DFT results

HSE06//r2SCAN+rVV10 run on GaN(0001) with 75% of the surface Ga atoms terminated by OH and 25% by H₂O, after adsorption of 1.9 HCl/nm², removal of one surface atom as NH3(g), surface area of 1.05 nm² per cell (remark: not checked against measurements; a rebuilt layer, which a real surface needn't reach; an upper bound; the polar slab has an unscreened field; the starting surface has a lower form) finished: ΔE_removal at the most favorable site found, with any ligands drawn from the surface = 0.75 eV